Calculated properties

Mo2ReS3Se3 [Cm], sheet, 1 layer by r²SCAN+D3(BJ) -> energy of cleavage 0.43 J m⁻²
NiPt2Co4 [C2/m], (100) surface plane, 4.2 Å thick film by PBEsol -> electronic density of states near the Fermi level (within about 0.2 eV) 1.330 states/eV per atom, spin polarisation near the Fermi level -72.52 %, highest spin moment of any atom 1.944 μB
HfTiO4 [P21/m], (010) surface, 7.3 Å film by HSEsol (remark: doubtful: the cells may differ in a second way, such as a distortion that only some of them made, so their differences needn't come from the stated change) -> computed lowest direct band-gap energy E_dir 5.076 eV
InPd3 [Pm-3m] by WC -> electronic density of states near the Fermi level (within about 0.2 eV) 0.778 states/eV per atom, mean carrier speed at the Fermi energy 3.654 10⁵ m/s
ScPdZnAl [F-43m], (110) surface, 11.3 Å film by PBE -> work function φ 3.98 eV
zinc-blende GaAs [F-43m] by PBE -> isotropic aggregate VP 4.764 km/s, aggregate shear-wave velocity VS 2.822 km/s, Debye temperature from elastic constants 323.8 K; vs measured: longitudinal speed of sound 5.15 km/s (acoustic velocity for backward Brillouin scattering), transverse speed of sound 3.35 km/s (single crystal, 300 K, piezoelectrically active shear mode), Debye temperature 344 K (0 K)
SnCuAg2 [P21/m], lead atom occupying a silver lattice site (11-fold site), doped with 6.25% lead, biaxially strained by -1.2% in the ordered crystal's own (001) plane by PBE -> electronic density of states near the Fermi level (within about 0.4 eV) 0.287 states/eV per atom
o-HfO2 [Pca21] by PBEsol -> formation energy -3.61 eV atom⁻¹; vs measured: HfO2 (monoclinic, P21/c): formation enthalpy -1144.7 kJ/mol (298 K)
BaTe2S [P-421m] by SevenNet-0 (machine-learned potential) -> Γ-point frequency of the computational cell's topmost phonon branch 257.4 1/cm
IrRhNiAl3 [P4mm] by PBE (remark: doubtful: the average over energy may be far from the value at the Fermi level itself, and can even change the other way) -> electronic density of states near the Fermi level (within about 0.4 eV) 0.384 states/eV per atom
LaBi3 [Pm-3m], (111) surface, 8.7 Å film by r2SCAN -> work function φ 3.86 eV
Sr2CuO4, (001) film, about 12 Å thick (on the ordered crystal's own axes) by PBEsol (remark: doubtful) -> electronic density of states near the Fermi level (within about 0.2 eV) 0.665 states/eV per atom
CdZn2SSe2 [Cm] by PBE -> formation energy -0.70 eV atom⁻¹
Cu3PTe4 [I-42m], zinc atom occupying a copper lattice site (site 1 of 2), sublattice concentration 1/12 by r2SCAN -> substitution energy -0.27 eV
Mg4SeTe3 [P-4m2], phosphorus atom occupying a selenium lattice site, sublattice concentration 1/4 by PBEsol+D3(BJ) -> computed maximum bandgap in the neighbourhood of the Fermi energy 2.084 eV, computed energy gap between occupied and unoccupied states 0.235 eV
HgV6Ge [Pm-3], neutral mercury antisite on the germanium site, 32-atom supercell, referenced to the pure elements by PET-OMat-S (machine-learned potential) -> formation enthalpy 2.13 eV